Simulation summary

Compound & Space group & System & Theory & Remark & Result \\
\hline
4H-SiC & P63mc & Sb migration by the vacancy mechanism, path: the lowest for long-range travel within one plane, on Si's site, paired with a vacancy of Si, charge +1 & DFT-HSE06 & a rival form or path lies close; not checked against measurements & migration volume (positive if pressure raises the barrier) 11.6 Å³ \\
cubic diamond (C) & - & vacancy-assisted diffusion of substitutional As on C sites, path: the lowest for long-range travel, charge -1 & DFT-HSE06 & depends on the cell's size; a rival form or path lies close; the same calculation in r2SCAN missed its lab check & migration volume (positive if pressure raises the barrier) 5.4 Å³; slope of the migration barrier with tensile biaxial strain in the (001) plane (minimum over orientations) -470 meV/%; slope of the migration barrier with tensile biaxial strain in the (001) plane (maximum over orientations) 111 meV/%; slope of the migration barrier with tensile strain under uniaxial stress along [110] (minimum over orientations) -233 meV/%; slope of the migration barrier with tensile strain under uniaxial stress along [110] (maximum over orientations) 301 meV/% \\
C-type Y$_{2}$O$_{3}$ & - & vacancy-assisted diffusion of substitutional Ge on Y sites, path: the lowest for long-range travel, charge -2 & DFT-r2SCAN & a rival form or path lies close; not checked against measurements & migration volume (positive if pressure raises the barrier) -2.0 Å³; slope of the migration barrier with tensile biaxial strain in the (001) plane (minimum over orientations) -132 meV/%; slope of the migration barrier with tensile biaxial strain in the (001) plane (maximum over orientations) 137 meV/%; slope of the migration barrier with tensile strain under uniaxial stress along [110] (minimum over orientations) -79 meV/%; slope of the migration barrier with tensile strain under uniaxial stress along [110] (maximum over orientations) 77 meV/% \\
bcc Mo & - & Mo vacancy hopping, path: a nearest-neighbour hop & DFT-r2SCAN & the same calculation in PBEsol missed its lab check & migration volume (positive if pressure raises the barrier) 0.2 Å³; slope of the migration barrier with tensile biaxial strain in the (110) plane (minimum over orientations) -45 meV/%; slope of the migration barrier with tensile biaxial strain in the (110) plane (maximum over orientations) 39 meV/%; slope of the migration barrier with tensile strain under uniaxial stress along [100] -1 meV/% \\